First-principles data

transition-state theory on ωB97M-V//PBE0-D3(BJ) with Lindemann falloff run on the gas-phase reaction Nb((CH3)3CN)(N(CH3)2)3 → NbH((CH3)3CN)(N(CH3)2)2 + CH3NCH2 (remark: this method missed its lab check on main-group rates; the saddle lies below the separated products) finished: log10 of the rate constant in s⁻¹ (300 °C, in 100 Pa of N2) = -3.3